DFT results

Calculations on Na₂HgZnF₈ (P-1) with hybrid DFT (HSE06) yield a sizes of the largest moments within atomic spheres (Hg) of 0.36 μB, a sizes of the largest moments within atomic spheres (Zn) of 0.32 μB and a sizes of the largest moments within atomic spheres (F) of 0.17 μB.